Computed values

- Al7Hf3Si2 (I-4m2, No. 119), (116) face: r²SCAN surface energy γ 1.54 J m-2
- MnBiCa2Se4 (P4/mmm, No. 123), (100) face: r2SCAN+rVV10 surface energy γ 0.43 J m-2
- Co2BeS4 (Fd-3m, No. 227), (110) face, treated as non-magnetic: r²SCAN (remark: may be polar) surface energy γ 1.09 J m-2
- WTe3O9 (P31c, No. 159), (10-10) face: r2SCAN+rVV10 surface energy γ 0.60 J m-2
- NiGeB2O6 (R-3, No. 148), (01-12) face: r2SCAN+U surface energy γ 1.17 J m-2
- MgTm5CaS8 (Immm, No. 71), (110) face: GGA-PBEsol surface energy γ 0.62 J m-2
- BeH2 (beryllium hydride) (I-42d, No. 122), (101) face: r²SCAN surface energy γ 0.30 J m-2
- GaInCd4As2S4 (Cm, No. 8), (910) face: r2SCAN+rVV10 surface energy γ 0.57 J m-2
- Ti4Zr2BaO13 (C2/m, No. 12), (401) face: r²SCAN surface energy γ 0.37 J m-2
- SnRhMgSc (F-43m, No. 216), (100) face: r²SCAN (remark: may be polar) surface energy γ 1.17 J m-2
- HfSnS3 (Pnma), (102) surface: r2SCAN+rVV10 surface energy γ 0.31 J m-2
- CrAlP2O2N4 (P21/m, No. 11), (100) face: r²SCAN surface energy γ 0.99 J m-2
- Ag3Ge2Si3P6 (I-43m, No. 217), (321) face: r²SCAN (remark: may be polar) surface energy γ 1.07 J m-2
- irarsite (IrAsS) (P213, No. 198), (211) face: r²SCAN (remark: may be polar) surface energy γ 1.90 J m-2
- InTa6Sb (Pm-3, No. 200), (210) face: GGA-PBEsol surface energy γ 2.33 J m-2
- Nb3NaO5F6 (P6322, No. 182), (0001) face: r²SCAN (remark: may be polar) surface energy γ 0.67 J m-2
- Ir4Si3As (Pm, No. 6), (11-1) face: r²SCAN surface energy γ 1.89 J m-2
- NbTa3N4 (P-6m2, No. 187), (21-30) face: r²SCAN surface energy γ 3.20 J m-2
- WNb3PbRbO12 (R3m, No. 160), (10-14) face: r²SCAN surface energy γ 0.67 J m-2
- Ir2Si3 (P63/mmc), (0001) surface: r²SCAN surface energy γ 1.45 J m-2
- Fe2Er3C3 (Pnma, No. 62), (101) face: r²SCAN surface energy γ 1.38 J m-2
- AlInTe2 (R3m, No. 160), (11-20) face: r²SCAN surface energy γ 0.51 J m-2
- PdRb5O2Te (P4/mmm, No. 123), (201) face: r2SCAN+rVV10 surface energy γ 0.34 J m-2
- Pt10Zn7Ga3 (Pmm2), (105) surface: r²SCAN surface energy γ 1.25 J m-2
- Al2Pt5O4 (R-3m, No. 166), (0001) face: r²SCAN surface energy γ 1.27 J m-2
- WC-type molybdenum monocarbide, (20-21) face: r²SCAN surface energy γ 3.42 J m-2
- zirconium nickel tin half-Heusler, (210) face, treated as non-magnetic: r²SCAN (remark: may be polar) surface energy γ 2.12 J m-2
- chalcopyrite CdGeAs2 (I-42d), (102) surface: r²SCAN surface energy γ 0.59 J m-2
- zinc blende gallium nitride, (331) face: r²SCAN (remark: may be polar) surface energy γ 2.64 J m-2
- TiMnBi2O6 (Pm, No. 6), (100) face: r2SCAN+U surface energy γ 0.62 J m-2
- NiCoZr2GeSb (I212121, No. 24), (013) face, treated as non-magnetic: r²SCAN (remark: may be polar) surface energy γ 2.08 J m-2
- AlMo3O8 (P-1), (10-1) surface: r²SCAN surface energy γ 1.47 J m-2